DFT results

When an isolated sheet of orthorhombic W2SeTe3 [Pmc21, no. 26] (layer count 1) is calculated with TASK (remark: doubtful), the electron affinity (EA) is 3.1 eV. We ran HSE12s+SOC on the (11-20) facet of rhombohedral FrKCl2 [R-3m, no. 166] (7.0 Å slab) and found that its electron affinity (EA) is 1.4 eV. We ran PBEsol on the (110) facet of tetragonal CaCuAs [I41md, no. 109] (4.3 Å slab) and found that its electron affinity (EA) is 3.8 eV. When the (010) facet of monoclinic RuPSe [P21/c, no. 14] (11.8 Å slab) is calculated with HSE06, the electron affinity (EA) is 4.6 eV. We ran PBEsol on the (11-20) surface of In2Ga2N3As [P3m1] (5.3 Å film) and found that its electron affinity (EA) is 4.7 eV. When the (100) facet of tetragonal FrNa2SbS4 [I-42m, no. 121] (7.3 Å slab) is calculated with TASK, the electron affinity (EA) is 2.7 eV. When the (110) facet of orthorhombic zinc metavanadate (ZnV2O6) [Amm2, no. 38] (7.4 Å slab) is calculated with r2SCAN, the electron affinity (EA) is 5.6 eV. When the (10-10) surface of In2Ga4As3Sb3 [P31m] (12.7 Å film) is calculated with r2SCAN, the electron affinity (EA) is 3.9 eV. We ran TM on the (100) facet of monoclinic Hg5S3Se2 [C2, no. 5] (18.9 Å slab) and found that its electron affinity (EA) is 5.2 eV. We ran HSE06 on the (010) surface of Ag2CdSiSSe3 [Cm] (4.1 Å film) and found that its electron affinity (EA) is 3.2 eV. When the (100) facet of tetragonal K2LiScCl6 [I4/m, no. 87] (3.4 Å slab) is calculated with PBEsol, the electron affinity (EA) is 4.2 eV. When the neutral Mo vacancy (V(Mo)) in a sheet of CoTeMoO6 (calculated in a cell of 36 atoms) is calculated with HSE06 (remark: not the ground state; doubtful), the electron affinity (EA) is 4.6 eV. We ran r²SCAN+D4 on a sheet of BiSbSe3 [Pmn21] (3 layers) (remark: doubtful) and found that its electron affinity (EA) is 4.1 eV. We ran TPSS on the (001) facet of orthorhombic NaLiTe [Pnma, no. 62] (8.3 Å slab) and found that its electron affinity (EA) is 1.7 eV. When the (100) facet of tetragonal RbLi2F3 [I4/mmm, no. 139] (7.7 Å slab) is calculated with WC, the electron affinity (EA) is 1.0 eV. We ran r²SCAN+SOC on the (110) facet of cubic CaYAuSn [F-43m, no. 216] (5.2 Å slab) and found that its electron affinity (EA) is 3.1 eV. When the (11-20) facet of rhombohedral AlBAs2 [R3m, no. 160] (9.2 Å slab) is calculated with r²SCAN+D3(BJ), the electron affinity (EA) is 4.5 eV. We ran r2SCAN on the (010) facet of orthorhombic In2GaSb3 [Imm2, no. 44] (13.5 Å slab) and found that its electron affinity (EA) is 4.1 eV. When an isolated sheet of Pt3SeS5 is calculated with r2SCAN (remark: doubtful), the electron affinity (EA) is 4.4 eV. We ran HSEsol on a film with its surfaces parallel to the (100) planes of SrAl2Te4 (roughly 12 angstroms thick, using the ordered phase's crystallographic axes) and found that its electron affinity (EA) is 3.6 eV. When an isolated sheet of trigonal arsenic triselenide (As2Se3) [P-3m1, no. 164] (layer count 1) is calculated with LDA, the electron affinity (EA) is 4.8 eV. When an isolated sheet of orthorhombic germanium monoxide (GeO) [Imm2, no. 44] (2 monolayers) is calculated with MVS, the electron affinity (EA) is 3.3 eV. When the (100) facet of orthorhombic GaAl4AsSb4 [Imm2, no. 44] (8.6 Å slab) is calculated with r2SCAN, the electron affinity (EA) is 4.0 eV. We ran HSE03 on the (100) facet of tetragonal Cd5Se4Te [I-4, no. 82] (9.7 Å slab) and found that its electron affinity (EA) is 4.3 eV. We ran HSE06 on the (001) facet of monoclinic copper antimony disulfide (CuSbS2) [C2/c, no. 15] (5.3 Å slab) (remark: doubtful) and found that its electron affinity (EA) is 4.4 eV. Measurements on CuSbS2 (Pnma) find an electron affinity of 3.43 eV (XPS). We ran HSE12+SOC on the (100) facet of orthorhombic Pb3CdS4 [Imm2, no. 44] (4.1 Å slab) and found that its electron affinity (EA) is 2.8 eV. When the (110) surface of Cs5HF4 [I4/m] (20.1 Å film) is calculated with HSE12s, the electron affinity (EA) is 0.5 eV. We ran PBEsol+D3(BJ) on the (100) surface of Cs2CaCl2I2 [I4/mmm] (13.5 Å film) and found that its electron affinity (EA) is 0.9 eV. We ran HSE06 on the (100) surface of CdHg2STe2 [Imm2] (6.7 Å film) and found that its electron affinity (EA) is 4.2 eV. When the (010) facet of monoclinic HgZnSe2 [Cm, no. 8] (6.2 Å slab) is calculated with HISS, the electron affinity (EA) is 4.0 eV. We ran r2SCAN on a sheet of HfTeSe4 and found that its electron affinity (EA) is 4.6 eV. When the (010) surface of orthorhombic BeSiN2 [Pna21] (8.6 Å film) is calculated with HSE12s, the electron affinity (EA) is 2.4 eV.